Q: What does r2SCAN give for hawleyite (CdS) (remark: doubtful: it includes the strain energy of another functional's geometry)?
A: The energy relative to the wurtzite structure is 2.51 meV/atom.

Q: What does PBEsol give for rocksalt AlN (remark: doubtful: it includes the strain energy of another functional's geometry)?
A: The energy relative to the wurtzite structure is 105.0 meV/atom.

Q: What does r2SCAN give for c-BN (remark: doubtful: it includes the strain energy of another functional's geometry)?
A: The energy relative to the wurtzite structure is -19.13 meV/atom.

Task: estimate the revTPSS result for GaN (P63/mmc).
Answer: energy relative to the wurtzite structure 501.2 meV/atom

Task: estimate the PET-OMat-S+D3(BJ) (machine-learned potential) result for sphalerite (ZnS).
Answer: energy relative to the wurtzite structure -3.15 meV/atom

Q: What does r2SCAN+D3(BJ) give for hexagonal zinc oxide ZnO (P6<sub>3</sub>/mmc, no. 194) (remark: doubtful: it includes the strain energy of another functional's geometry)?
A: The energy relative to the wurtzite structure is 296.3 meV/atom.

Q: What does PBE+D4 give for rock-salt InN (Fm-3m) (remark: doubtful: it includes the strain energy of another functional's geometry)?
A: The energy relative to the wurtzite structure is 166.4 meV/atom.

Q: What does SevenNet-l3i5 (machine-learned potential) give for zinc-blende SiGe (F-43m)?
A: The energy relative to the wurtzite structure is -14.68 meV/atom.

Q: What does GFN1-xTB (tight binding) give for hexagonal aluminum phosphide AlP (P-6m2, no. 187)?
A: The energy relative to the wurtzite structure is 325.8 meV/atom.